Simulation summary

HSE predicts that TiMoSi in P-62m (remark: doubtful: the average over energy may be far from the value at the Fermi level itself, and can even change the other way) has a DOS near E$_F$ (about ±0.2 eV) of 0.541 states/eV per atom.
LDA predicts that LaScNi4In2 in P-6m2 has a DOS near E$_F$ (about ±0.2 eV) of 0.677 states/eV per atom.
GGA-PBEsol predicts that Zn$_3$RhPt$_2$Zr$_3$ in P$\bar{6}$2m, #189 has a DOS near E$_F$ (about ±0.2 eV) of 0.662 states/eV per atom, a G$_H$ of 45.08 GPa, a polycrystalline Young's modulus (Hill) of 123.3 GPa, a C11 of 243.6 GPa, a C12 of 136.9 GPa and a C13 of 143.2 GPa.
r2SCAN+SOC predicts that Sc2ZnAl3 in Pmm2 has a DOS near E$_F$ (about ±0.2 eV) of 0.433 states/eV per atom.
LDA gives TiAs in P-6m2 (-2% biaxial strain in the (0001) plane) a DOS near E$_F$ (about ±0.2 eV) of 1.096 states/eV per atom, an avg. Fermi velocity v$_F$ of 2.332 10⁵ m/s, a spin polarization near E$_F$ of -15.06 %, a maximum local spin moment of 0.557 μB, a strain energy per atom of 7.019 meV atom⁻¹ and an average in-plane normal stress (+ tensile, − compressive) of -3.137 GPa.
GGA-PBEsol gives Al$_3$CuIr$_2$Zr$_3$ in P$\bar{6}$2m, #189 a DOS near E$_F$ (about ±0.2 eV) of 0.362 states/eV per atom.
optB88-vdW predicts that Sn$_3$Se$_4$Te$_2$ in P3m1, #156 has a DOS near E$_F$ (about ±0.2 eV) of 0.309 states/eV per atom.
vdW-DF-cx gives AgCdAu$_6$ in Cmmm, #65 a DOS near E$_F$ (about ±0.2 eV) of 0.271 states/eV per atom.
HISS predicts that Ti3Pd in I4/mmm has a DOS near E$_F$ (about ±0.2 eV) of 1.010 states/eV per atom and an avg. Fermi velocity v$_F$ of 2.763 10⁵ m/s.
HSE predicts that ZrAl$_3$ in P4/mmm, #123 (lattice fixed to that of Mg$_3$Zr) has a DOS near E$_F$ (about ±0.2 eV) of 0.582 states/eV per atom and an avg. Fermi velocity v$_F$ of 5.619 10⁵ m/s.
LAK gives FeRuZrSc in F$\bar{4}$3m, #216 (-0.75% biaxial strain parallel to (001)) a DOS near E$_F$ (about ±0.2 eV) of 0.454 states/eV per atom and an avg. Fermi velocity v$_F$ of 6.011 10⁵ m/s.
GGA-PBEsol gives VP in I4$_1$md, #109 (lattice fixed to that of WP) a DOS near E$_F$ (about ±0.2 eV) of 0.338 states/eV per atom and an avg. Fermi velocity v$_F$ of 2.160 10⁵ m/s.
GGA-PBEsol predicts that AlGa$_3$P$_2$Sb$_2$ in P3m1, #156 (ε_[11$\bar{2}$0] = -1%, uniaxial) has a DOS near E$_F$ (about ±0.2 eV) of 0.052 states/eV per atom, a strain energy per atom of 0.707 meV atom⁻¹ and a uniaxial stress (+ tensile, − compressive) of -0.932 GPa.
r2SCAN+rVV10 predicts that AlNiHf$_4$ in I422, #97 has a DOS near E$_F$ (about ±0.2 eV) of 1.049 states/eV per atom.
r²SCAN predicts that Sn$_4$Si$_3$C in P3m1, #156 has a DOS near E$_F$ (about ±0.2 eV) of 0.085 states/eV per atom.
r²SCAN gives La3SeS2 in P-3m1 a DOS near E$_F$ (about ±0.2 eV) of 0.585 states/eV per atom, a direction-averaged ω$_p$ of 4.739 eV, a basal-plane Drude plasma energy ħω_p of 4.691 eV, a ħω_p,c of 4.833 eV, an orientation-averaged ρλ product of 14.39 10⁻¹⁶ Ω m² and a ρλ perpendicular to the c-axis of 14.42 10⁻¹⁶ Ω m².
GFN1-xTB (tight binding) predicts that SiC in P$\bar{6}$m2, #187 has a DOS near E$_F$ (about ±0.2 eV) of 0.402 states/eV per atom, an avg. Fermi velocity v$_F$ of 5.725 10⁵ m/s and an energy relative to the P63mc phase of 1350 meV atom⁻¹.
LDA gives Zn$_2$CdZr in F$\bar{4}$3m, #216 a DOS near E$_F$ (about ±0.2 eV) of 0.365 states/eV per atom and an avg. Fermi velocity v$_F$ of 4.893 10⁵ m/s.
OFR2 predicts that NiGe2 in Fm-3m has a DOS near E$_F$ (about ±0.2 eV) of 0.360 states/eV per atom and an avg. Fermi velocity v$_F$ of 7.934 10⁵ m/s.
r2SCAN+rVV10+SOC predicts that Hf2Ge in I4/mcm has a DOS near E$_F$ (about ±0.2 eV) of 0.365 states/eV per atom.
HSE gives MoNbSi$_4$ in C2/m, #12 a DOS near E$_F$ (about ±0.2 eV) of 0.226 states/eV per atom, a G$_H$ of 163.2 GPa, a polycrystalline Young's modulus (Hill) of 387.5 GPa, a ν$_{VRH}$ of 0.187, a polycrystalline longitudinal elastic wave velocity v$_l$ of 8.397 km s⁻¹ and a v$_t$ (polycrystal) of 5.210 km s⁻¹.
HSE gives AlFe$_2$Mn in Fm$\bar{3}$m, #225 (remark: not the ground state) a DOS near E$_F$ (about ±0.2 eV) of 0.625 states/eV per atom, a spin polarization near E$_F$ of -63.92 % and a maximum local spin moment of 4.000 μB.
LAK predicts that TaSnS$_3$Se in P3m1, #156 has a DOS near E$_F$ (about ±0.2 eV) of 0.342 states/eV per atom.
LDA predicts that LaRh2NiB in P4/mmm (on the lattice of ScRh2NiB) has a DOS near E$_F$ (about ±0.2 eV) of 0.147 states/eV per atom and a maximum local spin moment of 0.000 μB.